r²SCAN+rVV10 gives La5PSe4 (I4/mmm) a G-modulus of 39.0 GPa, an elastic modulus (E) of 99.9 GPa, a Poisson's ratio (μ) of 0.28, a crystal density of 6.18 g/cm3, an incompressibility K of 76.5 GPa and a universal anisotropic index of 2.3.